DFT results

IrPtSi (space group Pnma), compare: mixture
functional: BEEF-vdW against the same mixture
BEEF-vdW decomposition energy ΔEd (compound minus competing-phase mixture): -59 meV per atom